Calculated properties

According to r²SCAN+rVV10, the reaction MoCl5 → MoCl4* + Cl* at a full inhibitor layer of aniline (bound by aniline → C6H6N* + ½ H2; 2.7 per nm²) on bare W(110) (1.48 nm² cell) (remark: not checked against measurements; other bonds change too; the inhibitors move aside, over an unknown barrier) has a reaction energy from the separated reactants to the adsorbed products of -3.54 eV. According to optB88-vdW//r²SCAN+rVV10, the reaction O-H* + Hf(NO3)4 → O-Hf(NO3)3* + HNO3 at a full inhibitor layer of (dimethylamino)trimethylsilane (bound by SiMe3(NMe2) + H* → SiC3H9* + C2H7N; 2.5 per nm²) on a-HfO2 with a surface OH coverage of 6.7 per nm² (1.19 nm² cell) (remark: not checked against measurements; one patch of a glass that a learned potential made) has a reaction energy from the separated reactants to the separated products of -0.80 eV. According to HSE06-D3(BJ)//r²SCAN+rVV10, the reaction HfCl4 → HfCl3* + Cl* (opening one of the surface's Si-O bonds) on α-cristobalite SiO2(101) with 4.9 OCH3 per nm² (1.63 nm² cell) (remark: not checked against measurements) has a reaction energy from the separated reactants to the adsorbed products of 0.45 eV. According to optB88-vdW//r²SCAN+rVV10, the reaction [C6H6N]* + Si(NCO)4 → NCO* + [C6H6N]Si(NCO)3 at a full inhibitor layer of aniline (bound by aniline → C6H6N* + ½ H2; 5.4 per nm²), less one molecule per cell, on bare Cu(111) (1.48 nm² cell) (remark: not checked against measurements) has a reaction energy from the separated reactants to the adsorbed products of -0.84 eV and a reaction energy from the separated reactants to the separated products of -0.05 eV. According to optB88-vdW//r²SCAN+rVV10, the reaction Ru(tmm)(CO)3 → Ru(tmm)(CO)2* + CO* (Ru(tmm)(CO)3 = tricarbonyl(trimethylenemethane)ruthenium) at a full inhibitor layer of aniline (bound by aniline → C6H6N* + ½ H2; 4.0 per nm²), less one molecule per cell, on ruthenium (0001) surface with an ordered (2×2) oxygen adlayer in hcp hollows at 1/4 monolayer coverage (1.76 nm² cell) (remark: not checked against measurements) has a reaction energy from the separated reactants to the adsorbed products of -0.86 eV. According to r²SCAN+rVV10, the reaction Co(CO)3(NO) → Co(CO)2(NO)* + CO* on clean TiN(100) (1.16 nm² cell) (remark: not checked against measurements; a structure isn't fully relaxed) has a reaction energy to the adsorbed products relative to the separated reactants (annealed surface) of -2.21 eV. At the optB88-vdW//r²SCAN+rVV10 level, the reaction N-H* + Ru(EtCp)2 → N-Ru(EtCp)* + EtCpH (Ru(EtCp)2 = bis(ethylcyclopentadienyl)ruthenium) at a full inhibitor layer of 1,2-ethanedithiol (bound by ethanedithiol + NH2* → C2H5S2* + NH3; 3.4 per nm²), less one molecule per cell, on amorphous Si3N4 with 4.3 NH2 and 4.3 NH per nm² (1.16 nm² cell) (remark: not checked against measurements; its edge-sharing tetrahedra may be unusually reactive; one patch of a glass that a learned potential made; the reference layer relaxed to a lower form; the slab has a lower form) shows a reaction energy from the separated reactants to the adsorbed products of 1.00 eV.